- Ti(SO4)(OH)2 in Pnma: r²SCAN density 2.69 g/cm³, cohesive energy 4.78 eV/atom; vs experimental value: Ti(SO4)(OH)2 (orthorhombic): density = 2.71 g/cm³ (298 K)